Simulation summary

compound	case	theory	remark	log10(R_Mo(110)/R_SiOCH) for uptake at 250 °C	log10(R_Mo(110)/R_SiOCH) for uptake at 400 °C	log10(R_Mo(110)/R_SiOCH) for uptake at 550 °C
uncovered Mo(110) compared with a SiOCH surrogate, methylated amorphous SiO₂ carrying 2.8 Si-bound CH₃ and 1.4 OH per nm²	initial uptake of MoCl5 with no inhibitor, precursor at 10 Pa	transition-state theory on optB88-vdW//r2SCAN+rVV10 (no better than guessing on published processes)	r2SCAN+rVV10 missed its lab check on sticking probabilities; first steps on ideal surfaces, not a film's selectivity; one patch of a glass that a learned potential made; the slab may have a lower form; this approach missed its lab check on selectivity; uptake on Mo(110) may be too high	2.3	2.9	3.2